According to r2SCAN+U, cubic CeLiCs2Br6 in Fm-3m (remark: the magnetic order is undecided) has a net magnetic moment of 0.10 μB per atom.